Computed values

* monoclinic Tl2NpCl4F2 (space group #12): r²SCAN+rVV10 magnetization 0.16 T
* orthorhombic Ti2Pd (space group #63): r2SCAN meta-GGA orbital-resolved DOS at E_F for Ti 3d (eV⁻¹ per Ti atom) 0.97, orbital-resolved DOS at E_F for Pd 4d (eV⁻¹ per Pd atom) 0.18
* tetragonal Ba2Ca2Cu3HgO8 (space group #123): r²SCAN+U O 2p orbital occupancy per atom 5.3, occupied O 2p band centre relative to the VBM -2.71 eV
* triclinic C32H28N2S4 (space group #2): r²SCAN+rVV10 E_f 0.0 eV per atom